Calculated properties

Ba2AgCd4Al3 in P-4m2 by optPBE-vdW -> average volume per atom 27 Å^3/atom
LaAlTiO5 in C2/c, +3% biaxial strain in the (001) plane by PET-MAD-S 1.6 (machine-learned potential) -> average volume per atom 13 Å^3/atom
W2S2TeSe in Imm2 by r²SCAN -> average volume per atom 21 Å^3/atom
GeSn4S2Te3 in I4/mmm by r²SCAN -> average volume per atom 28 Å^3/atom